DFT (r2SCAN) gives AgUF6 [P42/m] a magnetization M of 0.0 μB/atom.
r2SCAN+U gives ZnFe2TcO6 [R3] a magnetization M of 0.3 μB/atom.
DFT (r2SCAN) gives Li7Pt2As3 [Imm2] a magnetization M of 0.0 μB/atom.
DFT (r2SCAN) gives Li$_{3}$FeN$_{2}$ [P1] a magnetization M of 0.0 μB/atom.
hybrid DFT (HSE06) predicts that LiFeO$_{2}$ [I$\bar{4}$2d] has a magnetization M of 0.0 μB/atom.
DFT (r2SCAN) gives ZrTa2O6 [P42/mnm] a magnetization M of 0.0 μB/atom.
DFT (r2SCAN) gives SrYNiCoO$_{5}$ [P4mm] a magnetization M of 0.0 μB/atom.
r2SCAN+rVV10 predicts that Th$_{2}$Cd [I4/mcm] has a magnetization M of 0.0 μB/atom.
DFT-PBE gives BaBe(BF4)F3 [P21] a magnetization M of 0.0 μB/atom.
DFT-PBE gives EuBeO$_{2}$ [Cmce] a magnetization M of 1.8 μB/atom.
r2SCAN+rVV10 gives Rb$_{2}$Pd$_{3}$S$_{4}$ [Fmmm] a magnetization M of 0.0 μB/atom.
DFT (r2SCAN) predicts that MnTiF5 [P-1] has a magnetization M of 0.0 μB/atom.
DFT (r2SCAN) predicts that La2Ir5B2 [R-3m] has a magnetization M of 0.0 μB/atom.
DFT (r2SCAN) predicts that ScCu4Al [F-43m] has a magnetization M of 0.0 μB/atom.
DFT (r2SCAN) predicts that La$_{2}$MgBe$_{2}$Si$_{2}$O$_{10}$ [P2$_{1}$/c] has a magnetization M of 0.0 μB/atom.
DFT (r2SCAN) predicts that BaSrTiTcO$_{6}$ [F$\bar{4}$3m] has a magnetization M of 0.0 μB/atom.
DFT (r2SCAN) gives Rb$_{2}$LiMoCl$_{6}$ [R3] (remark: the magnetic order is undecided) a magnetization M of 0.1 μB/atom.
r2SCAN+U gives TlFeOF$_{2}$ [Imma] a magnetization M of 0.0 μB/atom.
DFT (r2SCAN) predicts that MoN [Pnma] has a magnetization M of 0.0 μB/atom.
r2SCAN+rVV10 predicts that K$_{3}$Au$_{4}$Te$_{8}$ [P4/m] has a magnetization M of 0.0 μB/atom.
DFT (r2SCAN) predicts that TlSr$_{3}$Fe$_{2}$O$_{8}$ [Pmm2] has a magnetization M of 0.0 μB/atom.
DFT (r2SCAN) predicts that YPaPt$_{2}$ [Fm$\bar{3}$m] has a magnetization M of 0.3 μB/atom.
DFT (r2SCAN) gives TlPt2Se3 [P-3m1] a magnetization M of 0.0 μB/atom.
DFT (r2SCAN) predicts that Ta$_{3}$NiB$_{4}$H [Pmmm] has a magnetization M of 0.0 μB/atom.